Computed values

| compound | symmetry | system | theory | remark | result |
|---|---|---|---|---|---|
| the reaction Rh(CH2CHCH2)3* → Rh(CH2CHCH2)2(CH2CHCH)* + H* on Rh(211) precovered with 7.9 NH per nm² | - | 1.78 nm² cell | optB88-vdW//rev-vdW-DF2 | the same calculation in rev-vdW-DF2 missed its lab check on clean surfaces' barriers; the layer rearranges into a higher form than its reference, and a lower one may exist; the barrier may be too low, as DFT didn't follow the whole path; it binds differently on the clean surface | TS energy shift, covered minus clean surface, gas-referenced 3.04 eV |
| AlH(CH3)2* → Al(CH3)2* + H* step on Al/Ni-terminated NiAl(110) carrying 2.4 preadsorbed acetylacetonate (acac) ligands per nm² | - | 1.64 nm² cell, acac: acetylacetonate | harmonic transition-state theory on RPBE//rev-vdW-DF2 | an adsorbed state may be short-lived | log₁₀ of the forward rate constant kf (s⁻¹) at 200 °C 13.0; log₁₀ of the forward rate constant kf (s⁻¹) at 300 °C 13.1; log₁₀ of the forward rate constant kf (s⁻¹) at 400 °C 13.1 |
| GaN | P63mc | recoiling Ga atom, wurtzite structure, bonded to 4 N, 192-atom cell at 0 K, kicked along [0.91 -0.22 -0.69 -1], 48° from pointing at a bonded neighbour, on a line that passes 0.9 Å from the N atom 4.5 Å ahead, one trajectory after a recoil of 29.7 eV | r2SCAN molecular dynamics | - | displacement of the primary knock-on atom from its lattice site at 6.21 fs 0.55 Å; displacement of the primary knock-on atom from its lattice site at 8.72 fs 0.77 Å; displacement of the primary knock-on atom from its lattice site at 11.3 fs 0.98 Å; displacement of the primary knock-on atom from its lattice site at 18.16 fs 1.50 Å; displacement of the primary knock-on atom from its lattice site at 25.73 fs 2.02 Å; displacement of the primary knock-on atom from its lattice site at 38.07 fs 2.73 Å |
| initially unpassivated 4H-SiC(11-20) with 3.7 nm⁻² adsorbed Br | - | 1.07 nm² cell | r2SCAN+rVV10 | - | Q_Bader (mean, before modification) of surface Si that ends up bonded to 1 added Br 2.76 e; average Bader charge on surface Si atoms with 1 added Br, after surface modification 2.89 e; mean interatomic distance, prior to modification, along the Si–C back bonds that stay intact, for surface Si binding 1 added Br 1.796 Å; average length of the unbroken Si–C back bonds after surface modification, for surface Si atoms with 1 added Br attached 1.849 Å |
| α-cristobalite SiO2(101) with 4.9 single silanols per nm² | - | band of the Mo-N stretch of NH bonded to Mo and N (one mode per cell) at the reacting site after the step O-MoCl4* + N2H4 → O-MoCl3(NHNH2)* + HCl (earlier: MoCl5 binds at O-H and loses Cl as HCl), 1.6 nm² cell | rev-vdW-DF2 | the product may have lower forms | mean bond distance of the stretching bonds 1.960 Å |
| amorphous In-Ga oxide (In:Ga = 1:2) | - | O atom (bonded to 2 In and 1 Ga; 3.49 Å from the defect) at interstitial H (charge +1; as a hydroxyl; nearest metals Ga at 2.5 Å, Ga at 2.6 Å, Ga at 2.8 Å, Ga at 2.9 Å and In at 3.1 Å) | DFT-r2SCAN | such values missed their lab check; a learned potential made the glass; includes a lasting rearrangement of the glass | C_Q (e²qQ/h) of ¹⁷O 6.24 MHz; asymmetry parameter η of the electric field gradient tensor 0.29 |
| polar orthorhombic HfO2 | Pca21 | Y replacing Hf adjacent to Zr replacing Hf, charge +1, spin 1, about C1 symmetry, nucleus: Hf with 7 O at 2.05 to 2.21 Å, 4.2 Å from the atom with the most spin | DD-PBE0 on HSE06 geometries | the electron may be partly the host's own | ∫(ρ↑ − ρ↓) dV over the atom's Voronoi cell -0.018 electrons |
| Re at the Σ11 (113)[1-10] symmetric tilt grain boundary in fcc Cu | - | substituting for Cu 2.2 Å from the boundary plane, one solute atom per 0.85 nm² | DFT-r2SCAN | this method missed its lab check | ΔE_seg (bulk Cu substitutional reference, negative = exothermic segregation) -0.07 eV |
| ScF3(100) at its sixfold site | - | ligand transfer F* + HCl → Cl* + HF, which hands Cl to a top Sc atom (originally bonded to 6 F), 1.62 nm² cell | rev-vdW-DF2//r2SCAN+rVV10 | r2SCAN+rVV10 missed its lab check on barriers; a barrierless path may exist; a higher saddle may lie on the way; a lower path may exist; a more strongly bound state lies off this path | overall barrier including desorption (largest rise from any state to a later one) 1.13 eV |
| Si(001)-(2×1) surface terminated with chlorine except at the reaction site | - | band of the Si-Cl stretch of Cl bonded to Si (one mode per cell) at the reacting site after the step SiHCl3(g) → SiHCl2* + Cl* (at the two atoms of one dimer (bare Si and bare Si)), 2.4 nm² cell | rev-vdW-DF2 | not checked against measurements; the product may have lower forms | infrared intensity per cell for polarization perpendicular to the surface 0.6 km/mol |
| H atom in an interstitial site at the Σ5 (310) symmetric tilt grain boundary with tilt axis [001] in fluorite NiSi2 | - | one solute atom per 0.92 nm² | RPBE | not checked against measurements; the fracture surfaces are metastable; the cut leaves faces that lie above the crystal's plain ones | change in ideal work of separation per segregant atom, Rice-Wang thermodynamic model, segregant at its most favourable site on either fracture surface (negative if embrittling) -1.00 eV |
| a-InGaZnO4 cooled at a rate of 3 × 10¹² K/s | - | Ga atom (bonded to 4 O at 1.81 to 1.96 Å), defect-free, quenched sample 6 | r2SCAN with semicore states | such values missed their lab check; a learned potential made the glass | C_Q(⁷¹Ga) -28.9 MHz |